DFT results

compound; case; method; remark; result
Br–Zr pair (neutral atoms, isolated); pair energy minus the sum of the isolated-atom energies, lowest state found; scalar-relativistic PBE0; not checked against measurements; interaction energy (2.2 Å apart) -3.669 eV
As–Rb pair (neutral atoms, isolated); pair energy minus the sum of the isolated-atom energies, lowest state found; scalar-relativistic MP2; not checked against measurements; "interaction energy (1.5 Å apart) 21.82 eV; interaction energy (1.6 Å apart) 14.90 eV; interaction energy (1.8 Å apart) 7.110 eV; interaction energy (2 Å apart) 3.525 eV; interaction energy (2.2 Å apart) 1.846 eV; interaction energy (2.4 Å apart) 0.635 eV"
Hf–Os pair (neutral atoms, isolated); pair energy minus the sum of the isolated-atom energies, lowest state found; scalar-relativistic r2SCAN; not checked against measurements; interaction energy (1 Å apart) 263.0 eV
O–Pd pair (neutral atoms, isolated); pair energy minus the sum of the isolated-atom energies, lowest state found; scalar-relativistic Hartree-Fock; not checked against measurements; "interaction energy (0.2 Å apart) 7003.3 eV; interaction energy (0.25 Å apart) 4354.2 eV; interaction energy (0.3 Å apart) 2836.1 eV; interaction energy (0.35 Å apart) 1934.6 eV; interaction energy (0.4 Å apart) 1375.4 eV; interaction energy (0.45 Å apart) 1006.5 eV"
Ti–In pair (neutral atoms, isolated); pair energy minus the sum of the isolated-atom energies, lowest state found; scalar-relativistic CCSD(T); not checked against measurements; "interaction energy (0.7 Å apart) 588.5 eV; interaction energy (0.8 Å apart) 356.4 eV; interaction energy (0.9 Å apart) 227.4 eV; interaction energy (1 Å apart) 150.4 eV; interaction energy (1.1 Å apart) 101.2 eV; interaction energy (1.2 Å apart) 68.52 eV"
an isolated pair of neutral Si and Ir atoms; lowest electronic state found, relative to the separate atoms; scalar-relativistic r2SCAN; not checked against measurements; "interaction energy (0.6 Å apart) 845.1 eV; interaction energy (0.7 Å apart) 498.2 eV; interaction energy (0.8 Å apart) 304.7 eV"
Rb–Ba pair (neutral atoms, isolated); pair energy minus the sum of the isolated-atom energies, lowest state found; scalar-relativistic CCSD(T); not checked against measurements; "interaction energy (1 Å apart) 275.0 eV; interaction energy (1.1 Å apart) 193.2 eV; interaction energy (1.2 Å apart) 137.9 eV; interaction energy (1.3 Å apart) 98.92 eV; interaction energy (1.4 Å apart) 71.61 eV; interaction energy (1.5 Å apart) 52.24 eV"
Tc–Pb pair (neutral atoms, isolated); pair energy minus the sum of the isolated-atom energies, lowest state found; scalar-relativistic ωB97M-V; not checked against measurements; "interaction energy (0.4 Å apart) 7980.2 eV; interaction energy (0.45 Å apart) 5573.3 eV; interaction energy (0.5 Å apart) 4002.8 eV; interaction energy (0.6 Å apart) 2217.2 eV; interaction energy (0.7 Å apart) 1289.1 eV; interaction energy (0.8 Å apart) 763.3 eV"
He–Li pair (neutral atoms, isolated); pair energy minus the sum of the isolated-atom energies, lowest state found; scalar-relativistic LDA; not checked against measurements; "interaction energy (0.05 Å apart) 1369.1 eV; interaction energy (0.07 Å apart) 892.9 eV; interaction energy (0.1 Å apart) 549.8 eV; interaction energy (0.125 Å apart) 398.7 eV; interaction energy (0.15 Å apart) 303.7 eV; interaction energy (0.2 Å apart) 195.2 eV"
H–Ba pair (neutral atoms, isolated); pair energy minus the sum of the isolated-atom energies, lowest state found; scalar-relativistic Hartree-Fock; not checked against measurements; "interaction energy (0.05 Å apart) 10383.6 eV; interaction energy (0.07 Å apart) 6480.4 eV; interaction energy (0.1 Å apart) 3763.5 eV; interaction energy (0.125 Å apart) 2615.7 eV; interaction energy (0.15 Å apart) 1923.2 eV; interaction energy (0.2 Å apart) 1157.3 eV"
an isolated pair of neutral Al and Sb atoms; lowest electronic state found, relative to the separate atoms; scalar-relativistic MP2; not checked against measurements; "interaction energy (1.2 Å apart) 47.10 eV; interaction energy (1.3 Å apart) 31.76 eV; interaction energy (1.4 Å apart) 21.38 eV; interaction energy (1.5 Å apart) 14.15 eV; interaction energy (1.6 Å apart) 9.021 eV; interaction energy (1.8 Å apart) 2.852 eV"
an isolated pair of neutral Na and Si atoms; lowest electronic state found, relative to the separate atoms; scalar-relativistic Hartree-Fock; not checked against measurements; interaction energy (2.4 Å apart) -0.674 eV
isolated neutral Zn–Zn diatomic system; pair energy minus the sum of the isolated-atom energies, lowest state found; scalar-relativistic LDA; not checked against measurements; "interaction energy (0.25 Å apart) 9287.3 eV; interaction energy (0.3 Å apart) 6064.1 eV; interaction energy (0.35 Å apart) 4097.8 eV; interaction energy (0.4 Å apart) 2756.7 eV; interaction energy (0.45 Å apart) 1915.6 eV; interaction energy (0.5 Å apart) 1377.8 eV"
S–Sb pair (neutral atoms, isolated); pair energy minus the sum of the isolated-atom energies, lowest state found; scalar-relativistic CCSD(T); not checked against measurements; "interaction energy (1.5 Å apart) 15.41 eV; interaction energy (1.6 Å apart) 8.329 eV; interaction energy (1.8 Å apart) 0.511 eV; interaction energy (2 Å apart) -2.509 eV; interaction energy (2.2 Å apart) -3.268 eV"
C–Br pair (neutral atoms, isolated); pair energy minus the sum of the isolated-atom energies, lowest state found; scalar-relativistic MP2; not checked against measurements; "interaction energy (0.125 Å apart) 9936.5 eV; interaction energy (0.15 Å apart) 7157.8 eV; interaction energy (0.2 Å apart) 4099.0 eV; interaction energy (0.25 Å apart) 2612.8 eV; interaction energy (0.3 Å apart) 1791.8 eV; interaction energy (0.35 Å apart) 1245.7 eV"
Mg–S pair (neutral atoms, isolated); pair energy minus the sum of the isolated-atom energies, lowest state found; scalar-relativistic LDA; not checked against measurements; "interaction energy (0.4 Å apart) 928.0 eV; interaction energy (0.45 Å apart) 713.3 eV; interaction energy (0.5 Å apart) 534.2 eV; interaction energy (0.6 Å apart) 298.8 eV; interaction energy (0.7 Å apart) 175.8 eV; interaction energy (0.8 Å apart) 109.1 eV"
K–Rb pair (neutral atoms, isolated); pair energy minus the sum of the isolated-atom energies, lowest state found; scalar-relativistic PBE0; not checked against measurements; "interaction energy (2 Å apart) 5.526 eV; interaction energy (2.2 Å apart) 2.979 eV; interaction energy (2.4 Å apart) 1.632 eV; interaction energy (2.6 Å apart) 0.881 eV; interaction energy (2.8 Å apart) 0.420 eV; interaction energy (3 Å apart) 0.109 eV"
N–Os pair (neutral atoms, isolated); pair energy minus the sum of the isolated-atom energies, lowest state found; scalar-relativistic LDA; "not checked against measurements; lacks spin-orbit coupling, which matters here"; "interaction energy (1.4 Å apart) -5.905 eV; interaction energy (1.5 Å apart) -7.591 eV"
an isolated pair of neutral S and Cd atoms; lowest electronic state found, relative to the separate atoms; scalar-relativistic CCSD(T); not checked against measurements; "interaction energy (0.25 Å apart) 8199.9 eV; interaction energy (0.3 Å apart) 5466.0 eV; interaction energy (0.35 Å apart) 3782.9 eV; interaction energy (0.4 Å apart) 2647.2 eV; interaction energy (0.45 Å apart) 1903.5 eV; interaction energy (0.5 Å apart) 1406.6 eV"
an isolated pair of neutral N and V atoms; lowest electronic state found, relative to the separate atoms; scalar-relativistic PBE0; not checked against measurements; "interaction energy (0.8 Å apart) 58.62 eV; interaction energy (0.9 Å apart) 30.31 eV; interaction energy (1 Å apart) 14.69 eV; interaction energy (1.1 Å apart) 5.720 eV; interaction energy (1.2 Å apart) 0.469 eV; interaction energy (1.3 Å apart) -2.492 eV"
He–Ge pair (neutral atoms, isolated); pair energy minus the sum of the isolated-atom energies, lowest state found; scalar-relativistic r2SCAN; not checked against measurements; "interaction energy (0.3 Å apart) 537.4 eV; interaction energy (0.35 Å apart) 369.5 eV; interaction energy (0.4 Å apart) 265.8 eV; interaction energy (0.45 Å apart) 197.8 eV; interaction energy (0.5 Å apart) 150.5 eV; interaction energy (0.6 Å apart) 89.78 eV"
an isolated pair of neutral Sc and Rh atoms; lowest electronic state found, relative to the separate atoms; scalar-relativistic Hartree-Fock; not checked against measurements; "interaction energy (0.6 Å apart) 935.6 eV; interaction energy (0.7 Å apart) 535.7 eV; interaction energy (0.8 Å apart) 305.6 eV; interaction energy (0.9 Å apart) 179.7 eV; interaction energy (1 Å apart) 108.8 eV; interaction energy (1.1 Å apart) 66.85 eV"
Tc–Hg pair (neutral atoms, isolated); pair energy minus the sum of the isolated-atom energies, lowest state found; scalar-relativistic CCSD(T); not checked against measurements; "interaction energy (1.5 Å apart) 35.92 eV; interaction energy (1.6 Å apart) 24.88 eV; interaction energy (1.8 Å apart) 11.52 eV; interaction energy (2 Å apart) 5.196 eV; interaction energy (2.2 Å apart) 2.153 eV; interaction energy (2.4 Å apart) 0.851 eV"
an isolated pair of neutral Mo and Tc atoms; lowest electronic state found, relative to the separate atoms; scalar-relativistic LDA; not checked against measurements; "interaction energy (1.3 Å apart) 29.91 eV; interaction energy (1.4 Å apart) 13.79 eV; interaction energy (1.5 Å apart) 4.123 eV; interaction energy (1.6 Å apart) -1.454 eV; interaction energy (1.8 Å apart) -5.826 eV; interaction energy (2 Å apart) -6.042 eV"
K–Mo pair (neutral atoms, isolated); pair energy minus the sum of the isolated-atom energies, lowest state found; scalar-relativistic CCSD(T); not checked against measurements; "interaction energy (0.8 Å apart) 316.3 eV; interaction energy (0.9 Å apart) 195.6 eV; interaction energy (1 Å apart) 125.7 eV; interaction energy (1.1 Å apart) 83.37 eV; interaction energy (1.2 Å apart) 55.86 eV; interaction energy (1.3 Å apart) 38.05 eV"
Li–Ne pair (neutral atoms, isolated); pair energy minus the sum of the isolated-atom energies, lowest state found; scalar-relativistic MP2; not checked against measurements; "interaction energy (0.05 Å apart) 6308.1 eV; interaction energy (0.07 Å apart) 4060.1 eV; interaction energy (0.1 Å apart) 2458.4 eV; interaction energy (0.125 Å apart) 1746.7 eV; interaction energy (0.15 Å apart) 1291.3 eV; interaction energy (0.2 Å apart) 761.4 eV"
an isolated pair of neutral Si and Y atoms; lowest electronic state found, relative to the separate atoms; scalar-relativistic r2SCAN; not checked against measurements; "interaction energy (0.5 Å apart) 1101.6 eV; interaction energy (0.6 Å apart) 618.1 eV; interaction energy (0.7 Å apart) 376.9 eV; interaction energy (0.8 Å apart) 246.6 eV; interaction energy (0.9 Å apart) 167.2 eV; interaction energy (1 Å apart) 112.7 eV"
Sc–Ga pair (neutral atoms, isolated); pair energy minus the sum of the isolated-atom energies, lowest state found; scalar-relativistic r2SCAN; not checked against measurements; "interaction energy (1.1 Å apart) 62.68 eV; interaction energy (1.2 Å apart) 40.64 eV; interaction energy (1.3 Å apart) 26.49 eV; interaction energy (1.4 Å apart) 17.37 eV; interaction energy (1.5 Å apart) 11.42 eV; interaction energy (1.6 Å apart) 7.488 eV"
S–Pb pair (neutral atoms, isolated); pair energy minus the sum of the isolated-atom energies, lowest state found; scalar-relativistic r2SCAN; "not checked against measurements; lacks spin-orbit coupling, which matters here"; "interaction energy (1 Å apart) 154.7 eV; interaction energy (1.1 Å apart) 100.8 eV; interaction energy (1.2 Å apart) 66.19 eV; interaction energy (1.3 Å apart) 43.11 eV; interaction energy (1.4 Å apart) 27.30 eV; interaction energy (1.5 Å apart) 16.35 eV"
Co–Os pair (neutral atoms, isolated); pair energy minus the sum of the isolated-atom energies, lowest state found; scalar-relativistic PBE0; not checked against measurements; "interaction energy (0.8 Å apart) 400.4 eV; interaction energy (0.9 Å apart) 230.7 eV"
an isolated pair of neutral Ni and As atoms; lowest electronic state found, relative to the separate atoms; scalar-relativistic r2SCAN; not checked against measurements; interaction energy (2 Å apart) -2.227 eV
B–Lu pair (neutral atoms, isolated); pair energy minus the sum of the isolated-atom energies, lowest state found; scalar-relativistic LDA; not checked against measurements; "interaction energy (0.15 Å apart) 10516.1 eV; interaction energy (0.2 Å apart) 5794.2 eV; interaction energy (0.25 Å apart) 3504.4 eV; interaction energy (0.3 Å apart) 2274.6 eV; interaction energy (0.35 Å apart) 1540.5 eV; interaction energy (0.4 Å apart) 1069.0 eV"